DFT results

When the etch step F2(g) → F (on a further Si) + F (on its neighbour Si and the site's own Ge), with the surface's Si-Ge (the named bond) parted (the first reaction of F2 near the Ge-Si back bond of (*Si)2(*SiF)GeF; Ge in place of the reacting Si atom) on Si(100)-(2×1) passivated with one F per dimer atom (two per dimer) (1.18 nm² surface cell) is calculated with transition-state theory on r2SCAN+rVV10 (remark: this method missed its lab check on barriers; another bond may react more easily), the log10 of the pseudo-first-order rate constant in s⁻¹ per free site, from the gas at 1 Torr and 250 °C is 4.3, the log10 of the pseudo-first-order rate constant in s⁻¹ per free site, from the gas at 1 Torr and 600 °C is 4.0, the log10 of the rate coefficient in s⁻¹ for crossing the activation barrier from the adsorbed state, 25 °C is 11.6 and the log10 of the rate coefficient in s⁻¹ for crossing the activation barrier from the adsorbed state, 250 °C is 12.1.